Computed values

amorphous In-Ga-Zn oxide (In:Ga:Zn = 1:2:1), In atom (bonded to 6 O; 3.85 Å from the defect) at an O vacancy (charge 0; the missing O was bonded to 1 In, 2 Ga and 1 Zn; nearest metals In at 1.4 Å, Ga at 1.8 Å, Zn at 2.5 Å, Ga at 2.5 Å and Ga at 3.5 Å) by r2SCAN (remark: not checked against measurements; a learned potential made the glass; with the core hole its sign may differ) -> initial-state In 1s binding-energy shift (relative to its element's mean in the defect-free film) -0.47 eV, initial-state In 1s binding-energy shift (relative to the same atom without the defect) 0.15 eV
amorphous phase of InGaZnO$_4$ (3 K/ps quench), O atom (bonded to 3 In and 1 Zn; 3.13 Å from the defect) at an O vacancy (charge +2; the missing O was bonded to 1 In, 1 Ga and 2 Zn; nearest metals Ga at 1.9 Å, In at 2.1 Å, Zn at 2.5 Å, Zn at 2.5 Å and In at 3.7 Å) by r2SCAN (remark: not checked against measurements; a learned potential made the glass; without the cell's charged background, about 0.2 eV higher per unit of positive charge; with the core hole its sign may differ) -> initial-state O 1s binding-energy shift (relative to its element's mean in the defect-free film) 0.22 eV, initial-state O 1s binding-energy shift (relative to the same atom without the defect) -0.06 eV
a-Al$_2$O$_3$ with a surface OH coverage of 7.2 per nm², reaction Mo(CO)6 → Mo(CO)5* + CO at a full inhibitor layer of ethanethiol (bound by EtSH + OH* → C2H5S* + H2O; 4.5 per nm²), less one molecule per cell,, 1.11 nm² surface unit cell by HSE06-D3(BJ)//r2SCAN+rVV10 (remark: not checked against measurements; one patch of a glass that a learned potential made; the slab has a lower form) -> transition-state energy (relative to the separated reactants) 0.51 eV, activation barrier (from the adsorbed state) 1.26 eV, reaction energy (from the separated reactants to the adsorbed products) 0.16 eV, reaction energy (from the separated reactants to the separated products) 0.17 eV
monoclinic HfO$_2$ [P2$_1$/c], Cu interstitial (Cu$_{i}$), charge -1, atom: O with 1 Cu at 1.95 Å and 3 Hf at 2.14 to 2.18 Å, 2.0 Å from the defect by PBEsol ΔSCF on r2SCAN geometries (remark: such values missed their lab check) -> core-level O 1s binding-energy shift (relative to the same site in the perfect crystal) 0.21 eV, core-level O 1s binding-energy shift (relative to the mean over O's sites in the perfect crystal) -0.03 eV
gas-phase reaction GeMe3(iPr) → GeHMe3 + propene by transition-state theory on PBE0-D3(BJ) (remark: not checked against measurements) -> log10 of the high-pressure rate constant in s⁻¹ (200 °C) -29.2, log10 of the high-pressure rate constant in s⁻¹ (300 °C) -21.8, log10 of the high-pressure rate constant in s⁻¹ (400 °C) -16.5
lone Ru atom adsorbed on Cu(111) with both in-plane lattice constants expanded by 1.5% by r2SCAN+rVV10 -> distance to the nearest Cu atom (at the easiest hop's saddle) 2.39 Å, height above the clean surface's outermost atom (at the easiest hop's saddle) 1.84 Å, Bader charge (at the easiest hop's saddle) 0.08 e, magnitude of its Hirshfeld spin moment (at the easiest hop's saddle) 2.59 μB
InAs (F-43m) with P on 6.25% of the As sites (1.1×10²¹ cm⁻³), periodic array of neutral dopants, at the undoped r2SCAN+rVV10 lattice, no spin-orbit coupling by TASK on r2SCAN geometries (remark: not checked against measurements) -> shift of the valence band edge on doping (aligned at the host's cores) -0.024 eV, spectral weight kept by the valence band edge 100 %, share of the valence band edge on P 3.9 %, shift of the conduction band edge on doping (aligned at the host's cores) 0.006 eV, spectral weight kept by the conduction band edge 100 %, share of the conduction band edge on P 3.3 %
aqueous half-reaction [Fe(C2H6O7P2)(H2O)5]⁺ + e⁻ ⇌ [Fe(C2H6O7P2)(H2O)4] + H2O, ligand, in any protonation state: 1-hydroxyethane-1,1-diphosphonate by ωB97M-V/SMD//B3LYP-D4 with 12 explicit outer waters (remark: the method's mean absolute error on like measurements is 0.19 V) -> standard reduction potential vs SHE 0.96 V